DFT results

crystal; symmetry; system; functional; specific surface energy [J/m2]
beta-lutetium borate; -; (101̄4)-oriented surface; r²SCAN; 0.99
Hf₂Pd₃Zn; P3̄m1, #164; (112̄0)-oriented surface; r²SCAN; 1.57